HSE06 gives In$_{4}$Ge (C2/m) a calculated band gap of 0.00 eV.
r2SCAN+U+rVV10 predicts that FeBaCl$_{4}$ (I4$_{1}$22) has a calculated band gap of 2.96 eV.
HSE06 predicts that CrGa$_{2}$La$_{3}$O$_{9}$ (P-3m1) has a calculated band gap of 3.68 eV.
HSE06 predicts that ZrCe$_{3}$K$_{3}$S$_{8}$ (R-3m) has a calculated band gap of 2.61 eV.
HSE06 predicts that CuFeAu2O6 (C2/c) has a calculated band gap of 1.24 eV.
HSE06 predicts that Sn$_{2}$Pd$_{3}$Ba (P6/mmm) has a calculated band gap of 0.00 eV.
r2SCAN predicts that Sr3Pd2Ga4 (C2/m) has a calculated band gap of 0.00 eV.
HSE06 predicts that TlPt$_{5}$P (P4/mmm) has a calculated band gap of 0.00 eV.
HSE06 gives PaGeO$_{4}$Cl (C2/m) a calculated band gap of 4.16 eV.
HSE06 predicts that Bi$_{2}$Co$_{2}$NbSc (Pmn2$_{1}$) has a calculated band gap of 1.04 eV.
HSE06 gives C$_{5}$H$_{6}$Br$_{2}$N$_{2}$O$_{2}$ (Pnma) a calculated band gap of 4.29 eV.
HSE06 gives V2Fe3Si (P63/mmc) a calculated band gap of 0.00 eV.